DFT results

Calculations on Hf substituting for Ca (11-fold site) in Ca2CuGe2 in C2/m (1 in 12) with r2SCAN yield a near-Fermi-level density of states (DOS, window half-width ≈ 0.4 eV) of 0.258 states/eV per atom.

Calculations on a neutral Y vacancy in trigonal CuMg3RhY3Zn in P3, no. 143 (27-atom host supercell) with PBEsol yield a near-Fermi-level density of states (DOS, window half-width ≈ 0.4 eV) of 0.739 states/eV per atom.

Calculations on Mg on the In site (next to 9 In) in trigonal CoIn8 in P31m, no. 157 (substituted fraction x = 1/24) with vdW-DF-cx yield a near-Fermi-level density of states (DOS, window half-width ≈ 0.4 eV) of 0.552 states/eV per atom.

Calculations on Cr on the Mo site in hexagonal MoP3TaW in P-6m2, no. 187 (substituted fraction x = 1/6) with HSE06 yield a near-Fermi-level density of states (DOS, window half-width ≈ 0.4 eV) of 0.364 states/eV per atom.

Calculations on a neutral Pt vacancy (site 2 of 3) in tetragonal ordered LaPt2Ge0.5Si1.5 in P-4m2, no. 115 (30-atom host supercell) with HSE06 yield a near-Fermi-level density of states (DOS, window half-width ≈ 0.4 eV) of 0.372 states/eV per atom.

With r2SCAN+SOC, we obtain for HfNbNiGe2 in C2/m a near-Fermi-level density of states (DOS, window half-width ≈ 0.4 eV) of 0.478 states/eV per atom.

With r2SCAN, we obtain for Cl on the S site (site 2 of 4) in monoclinic NbS8Sn2V in P2/m, no. 10 (substituted fraction x = 1/16) a near-Fermi-level density of states (DOS, window half-width ≈ 0.4 eV) of 0.121 states/eV per atom, a spin polarisation near the Fermi level of 60.60 %, a net magnetic moment of the simulation cell (spin only) of 4.998 Bohr magnetons and a maximum local spin moment of 1.721 Bohr magnetons.

Calculations on the neutral Sr self-interstitial in tetragonal Ge3NiPt4Sr2 in P-4m2, no. 115 (30-atom host supercell) with PBEsol yield a near-Fermi-level density of states (DOS, window half-width ≈ 0.4 eV) of 0.499 states/eV per atom.

Calculations on Hf5In3 in Cmmm with r2SCAN+SOC yield a near-Fermi-level density of states (DOS, window half-width ≈ 0.4 eV) of 0.758 states/eV per atom.

With TM, we obtain for Y4O3 in Fmmm a near-Fermi-level density of states (DOS, window half-width ≈ 0.4 eV) of 0.579 states/eV per atom.

Calculations on tetragonal BiO2Zr2 in I4/mmm, no. 139 with r2SCAN yield a near-Fermi-level density of states (DOS, window half-width ≈ 0.4 eV) of 0.294 states/eV per atom.

With r2SCAN+D3(BJ), we obtain for Zn on the Ge site in tetragonal AgBaGe2Mg in I-4m2, no. 119 (substituted fraction x = 1/18) a near-Fermi-level density of states (DOS, window half-width ≈ 0.4 eV) of 0.269 states/eV per atom.

Calculations on orthorhombic Fe2LiP2 in Fmmm, no. 69 with LDA yield a near-Fermi-level density of states (DOS, window half-width ≈ 0.4 eV) of 0.630 states/eV per atom.

Calculations on V3Ni2Ir in C2/m with PBEsol yield a near-Fermi-level density of states (DOS, window half-width ≈ 0.4 eV) of 0.885 states/eV per atom and a formation energy referenced to the P4/mmm phases of VIr and VNi of -26.88 meV atom⁻¹.

With HSE06, we obtain for a neutral C vacancy (site 5 of 7) in triclinic C7Hf3Ta4 in P1, no. 1 (42-atom host supercell) a near-Fermi-level density of states (DOS, window half-width ≈ 0.4 eV) of 0.219 states/eV per atom.

Calculations on a neutral Pd-on-Pt antisite in RhPtPdSn in Pmmm (32-atom cell) with HISS yield a near-Fermi-level density of states (DOS, window half-width ≈ 0.4 eV) of 0.582 states/eV per atom.